Simulation summary

Q: What does optB88-vdW//rev-vdW-DF2 give for SiI₂* dissociation to SiI* + I* over Si-terminated HfSi(210) (lattice constants b < c < a) (remark: the same calculation in rev-vdW-DF2 missed its lab check)?
A: The forward activation barrier from the adsorbed reactant is 0.13 eV and the transition-state energy relative to the gas-phase reactant is -3.05 eV.

Q: What does RPBE//rev-vdW-DF2 give for SiH₂Cl₂(ads) → SiH₂Cl(ads) + Cl(ads) on Mo₃Si(110) (Si termination, Si precoverage 8.9 nm⁻²) (1.35 nm² surface supercell) (remark: the reactant is unbound in this method, so this means little)?
A: The forward activation barrier from the adsorbed reactant is 0.74 eV.

Q: What does LAK on r²SCAN geometries give for a Ga atom (bonded to 4 O; 3.25 Å from the defect) at an O vacancy holding two H (charge +2; as one H on metal and a hydroxyl; the missing O was bonded to 2 In and 2 Ga; nearest metals Ga at 1.8 Å, Ga at 1.9 Å, In at 2.7 Å, In at 3.2 Å and Ga at 3.5 Å) in indium gallium oxide (amorphous, 2 In per 1 Ga) (remark: such values missed their lab check; a learned potential made the glass; includes a lasting rearrangement of the glass)?
A: The ⁷¹Ga C_Q is 18.6 MHz.

Task: estimate the r2SCAN result for a Ga atom (bonded to 4 O; 2.58 Å from the defect) at interstitial H (charge +1; as a hydroxyl; nearest metals In at 2.6 Å, Ga at 2.6 Å, In at 2.7 Å, In at 3.1 Å and In at 3.2 Å) in In-Ga-Zn oxide (amorphous, 2:1:3 metal atomic ratio) (remark: not checked against measurements; a learned potential made the glass; includes a lasting rearrangement of the glass; without the cell's charged background, about 0.2 eV higher per unit of positive charge; with the core hole its sign may differ).
Answer: Ga 1s binding energy shift without final-state effects, relative to the Ga average in the defect-free film -0.01 eV and initial-state Ga 1s core-level binding energy shift relative to the same atom in the defect-free structure -0.13 eV

Q: What does PBEsol on HSE06 geometries give for Sc on Ga's site next to interstitial N in wurtzite GaN in P63mc (charge +1, spin 1, about Cs symmetry, nucleus: Ga with 4 N at 1.92 to 1.96 Å, 4.51 Å from the atom with the most spin, mean of 2 alike) (remark: the isotropic part lacks core polarization)?
A: The gallium-69 contact hyperfine constant is 9.41 MHz and the ⁶⁹Ga anisotropic hyperfine parameter b (A∥ = a + 2b) is 1.24 MHz.

Q: What does HSE06 ΔSCF on r²SCAN+rVV10 geometries give for a C atom (in CHF2; bonded to H and 2 F, and to C of the surface) of reacted CF2 (turned into CHF2 (with H from the slab, on C)) on SiO₂(101) (α-cristobalite, 4.9 Si–CH₃ nm⁻²) (adsorbate coverage of 0.61 per nm²) (remark: its lab check passed, but had no case like this; other products may be lower)?
A: The C 1s core-level binding energy (CLBE, from the surface's pre-adsorption vacuum level, aligned to one measured peak) is 294.72 eV.

Task: estimate the PW6B95-D3(BJ)//ωB97X-D3(BJ) result for the gas-phase ligand exchange Al(CH3CH(CH3)O)(CH3)2 + GeH4 → AlH(CH3CH(CH3)O)(CH3) + GeH3CH3 (remark: not checked against measurements).
Answer: 298 K reaction enthalpy 17.0 kJ/mol

Q: What does HSE06 give for a complex of a lithium interstitial and a substitutional zinc impurity in c-Si (charge 0, spin 1/2, about C1 symmetry, nucleus: Si with 3 Si at 2.33 to 2.37 Å, 1 Zn at 2.50 Å and 1 Li at 2.68 Å, with the most spin) (remark: probably depends on the cell's size; the isotropic part lacks core polarization)?
A: The smallest-magnitude principal value of the ²⁹Si hyperfine tensor is -46.7 MHz, the middle principal silicon-29 HFC value by magnitude is -47.7 MHz and the ²⁹Si HF tensor principal value A_ii (largest in magnitude) is -126 MHz.

Q: What does ωB97M(2) with measured sublimation enthalpies and rev-vdW-DF2's formation energy of the solid give for the reaction 2 Ni(acac)2(g) + 7 Al(CH3)3(g) + 13/2 H2(g) → Ni2Al3(s) + 4 Al(acac)(CH3)2(g) + 13 CH4(g) (acac: acetylacetonate) (remark: the same calculation in ωB97M-V missed its lab check)?
A: The change in enthalpy on reaction, ΔH, at 298 K is -18.99 eV.

Task: estimate the rev-vdW-DF2 result for an ordered monolayer of the phosphonic acid C10H6F17O3P (R-PO(OH)2 → RPO3* + H2, R = 1H,1H,2H,2H-perfluorodecyl) on bare (111)-oriented gold surface (1-molecule cell, 3.43 molecules/nm²) (remark: this kind of calculation missed its lab check; without the herringbone reconstruction).
Answer: SAM thickness (uncoated surface's top atom to molecules' top atom, H atoms excluded) 15.1 Å

Task: estimate the r²SCAN+rVV10 result for a reorganized form of the bare monoclinic ZrO₂ (001) facet after HCl adsorption to a coverage of 11.2 nm⁻² (surface unit cell of 1.07 nm²) (remark: a rebuilt layer, which a real surface needn't reach; from a provisional projection).
Answer: mean pre-modification ICOHP of the unbroken back bonds to Zr for a lifted surface O atom that binds 2 added H -7.00 eV and post-modification average ICOHP of the intact back-bonds to Zr from a raised surface O coordinated to 2 added H -2.73 eV

Q: What does r2SCAN give for a complex of nitrogen incorporated on the oxygen sublattice and calcium incorporated on the yttrium sublattice in cubic Y₂O₃ (charge +3, C1 symmetry, local vibrational mode: the highest of 3) (remark: its lab check passed, but had no case like this)?
A: The harm. freq. is 1079 1/cm and the harmonic vibrational frequency with the defect's ¹⁴N replaced by ¹⁵N is 1058 1/cm.